## amorphous Ga-Zn oxide (Ga:Zn = 5:1), Ga atom (bonded to 4 O; 2.46 Å from the defect) at interstitial H (charge +1; as a hydroxyl; nearest metals Ga at 2.5 Å, Ga at 2.5 Å, Ga at 2.8 Å, Zn at 3.1 Å and Zn at 3.3 Å)
r2SCAN results
remark: such values missed their lab check; a learned potential made the glass
⁷¹Ga C_Q: 19.6 MHz
asymmetry parameter of the nuclear quadrupole interaction: 0.43

## amorphous In-Ga-Zn oxide (In:Ga:Zn = 3:2:1), Ga atom (bonded to 5 O; 2.38 Å from the defect) at an O vacancy with two H 2.1 and 4.1 Å away (charge +2; as one H on metal and a hydroxyl; the missing O was bonded to 1 In and 2 Ga; the metals nearest to the vacant site are Ga at 2.4 Å, In at 2.5 Å, Ga at 2.6 Å, In at 3.2 Å and In at 3.3 Å)
HSE06 on r²SCAN geometries results
remark: such values missed their lab check; a learned potential made the glass
⁷¹Ga C_Q: 10.2 MHz

## amorphous Ga-Zn-O with Ga:Zn = 2:1, Ga atom (with a share of the trapped electrons; neighbours O at 1.87, 1.89 and 1.94 Å; nearest metal Ga at 2.43 Å; 1.31 Å from the defect) at an O vacancy (charge 0; the missing O was bonded to 3 Ga; nearest metals Ga at 1.3 Å, Ga at 1.8 Å, Ga at 2.9 Å, Zn at 3.4 Å and Ga at 3.5 Å)
HSE06 on r²SCAN geometries results
remark: such values missed their lab check; a learned potential made the glass; includes a lasting rearrangement of the glass; the sign means little, as η is near 1
⁷¹Ga C_Q: 20.7 MHz
asymmetry parameter of the nuclear quadrupole interaction: 0.95

## amorphous In-Ga-O with In:Ga = 1:5, Ga atom (bonded to 4 O; 2.55 Å from the defect) at interstitial H (charge +1; as a hydroxyl; nearest metals Ga at 2.3 Å, Ga at 2.5 Å, Ga at 2.6 Å, Ga at 2.7 Å and Ga at 2.9 Å)
HSE06 on r²SCAN geometries results
remark: such values missed their lab check; a learned potential made the glass
⁷¹Ga C_Q: 8.5 MHz

## a-In–Ga–Zn–O with cation ratio In:Ga:Zn = 1:4:1, Ga atom (with a share of the trapped electrons; neighbours O at 1.86, 1.90 and 1.98 Å; nearest metal Ga at 2.37 Å; 1.72 Å from the defect) at an O vacancy holding one H (charge -1; as H on metal; the missing O was bonded to 3 Ga; nearest metals Ga at 1.7 Å, Ga at 1.7 Å, Ga at 1.7 Å, Ga at 3.5 Å and Ga at 3.7 Å)
r2SCAN results
remark: such values missed their lab check; a learned potential made the glass; metals trap two of the electrons, and in HSE06 such forms are almost never as stable as charge +1; the sign means little, as η is near 1
⁷¹Ga C_Q: -30.6 MHz
asymmetry parameter of the nuclear quadrupole interaction: 0.90

## amorphous-phase Ga₂O₃, Ga atom (bonded to 5 O; 3.23 Å from the defect) at an O vacancy with one H 3.0 Å away (charge -1; as H on metal; the missing O was bonded to 3 Ga; the metals nearest to the vacant site are Ga at 1.0 Å, Ga at 1.8 Å, Ga at 2.5 Å, Ga at 3.0 Å and Ga at 3.2 Å)
r2SCAN results
remark: such values missed their lab check; a learned potential made the glass; metals trap two of the electrons; includes a lasting rearrangement of the glass
⁷¹Ga C_Q: -12.6 MHz
asymmetry parameter of the nuclear quadrupole interaction: 0.54

## a-In–Ga–Zn–O with cation ratio In:Ga:Zn = 1:3:2, Ga atom (neighbours O at 1.78, 1.83, 1.84 and 1.96 Å; nearest metal Ga at 2.79 Å; 3.25 Å from the defect) at an O vacancy (charge +2; the missing O was bonded to 3 Ga; nearest metals Ga at 1.9 Å, Ga at 2.1 Å, Ga at 2.4 Å, Ga at 3.3 Å and Ga at 3.3 Å)
r2SCAN results
remark: such values missed their lab check; a learned potential made the glass; includes a lasting rearrangement of the glass
⁷¹Ga C_Q: 31.0 MHz
asymmetry parameter of the nuclear quadrupole interaction: 0.53

## a-In–Ga–Zn–O with cation ratio In:Ga:Zn = 1:2:1, Ga atom (neighbours O at 1.82, 1.88 and 1.94 Å; H at 1.60 Å; nearest metal Zn at 3.15 Å; 1.6 Å from the defect) at an O vacancy holding one H (charge +1; as H on metal; the missing O was bonded to 1 In, 1 Ga and 1 Zn; nearest metals Ga at 1.8 Å, Zn at 2.3 Å, In at 2.6 Å, Ga at 3.2 Å and Zn at 3.3 Å)
LAK on r²SCAN geometries results
remark: such values missed their lab check; a learned potential made the glass
⁷¹Ga C_Q: -17.6 MHz
asymmetry parameter of the nuclear quadrupole interaction: 0.66

## amorphous In-Ga-Zn oxide (In:Ga:Zn = 4:1:1), Ga atom (bonded to 4 O; 3.86 Å from the defect) at an O vacancy (charge +2; the missing O was bonded to 2 In, 1 Ga and 1 Zn; nearest metals Zn at 2.2 Å, Ga at 2.3 Å, In at 2.5 Å, In at 2.5 Å and Ga at 3.2 Å)
LAK on r²SCAN geometries results
remark: such values missed their lab check; a learned potential made the glass; includes a lasting rearrangement of the glass
⁷¹Ga C_Q: 10.4 MHz

## amorphous In-Ga-O with In:Ga = 1:2, Ga atom (bonded to 5 O; to 4 O without the defect; 2.35 Å from the defect) at interstitial H (charge -1; as a hydroxyl; nearest metals Ga at 2.4 Å, Ga at 2.6 Å, In at 2.7 Å, Ga at 2.9 Å and In at 2.9 Å)
HSE06 on r²SCAN geometries results
remark: such values missed their lab check; a learned potential made the glass; metals trap two of the electrons, and in HSE06 such forms are almost never as stable as charge +1; includes a lasting rearrangement of the glass
⁷¹Ga C_Q: 19.4 MHz

## amorphous Ga-Zn oxide (Ga:Zn = 1:1), Ga atom (bonded to 4 O at 1.81 to 1.89 Å), defect-free, quenched sample 4
r2SCAN results
remark: such values missed their lab check; a learned potential made the glass
⁷¹Ga C_Q: 16.7 MHz
asymmetry parameter of the nuclear quadrupole interaction: 0.69

## a-In–Ga–Zn–O with cation ratio In:Ga:Zn = 5:1:6, Ga atom (bonded to 4 O; 3.13 Å from the defect) at interstitial H (charge -1; as H on metal; nearest metals In at 1.9 Å, In at 2.1 Å, Zn at 2.7 Å, Zn at 2.9 Å and In at 3.1 Å)
LAK on r²SCAN geometries results
remark: such values missed their lab check; a learned potential made the glass; usually not the lowest form at this charge; the sign means little, as η is near 1
⁷¹Ga C_Q: 11.0 MHz

## a-In–Ga–Zn–O with cation ratio In:Ga:Zn = 2:3:1, Ga atom (bonded to 4 O; 2.47 Å from the defect) at an O vacancy holding two H (charge +2; as one H on metal and a hydroxyl; the missing O was bonded to 1 In and 2 Ga; nearest metals Ga at 1.8 Å, In at 2.2 Å, Ga at 2.5 Å, Ga at 3.4 Å and Ga at 3.8 Å)
HSE06 on r²SCAN geometries results
remark: such values missed their lab check; a learned potential made the glass
⁷¹Ga C_Q: 25.3 MHz

## amorphous In-Ga-O with In:Ga = 1:1, Ga atom (bonded to 4 O at 1.82 to 1.88 Å), defect-free, quenched sample 7
HSE06 on r²SCAN geometries results
remark: such values missed their lab check; a learned potential made the glass
⁷¹Ga C_Q: 10.8 MHz

## amorphous In-Ga-Zn oxide (In:Ga:Zn = 2:1:1), Ga atom (bonded to 5 O; 2.83 Å from the defect) at an O vacancy holding one H (charge -1; as H on metal; the missing O was bonded to 3 In and 1 Zn; nearest metals Zn at 1.7 Å, In at 1.9 Å, In at 2.0 Å, In at 2.4 Å and Ga at 3.7 Å)
r2SCAN results
remark: such values missed their lab check; a learned potential made the glass; it may ionize in a larger cell; metals trap two of the electrons, and in HSE06 such forms are almost never as stable as charge +1
⁷¹Ga C_Q: -11.1 MHz
asymmetry parameter of the nuclear quadrupole interaction: 0.85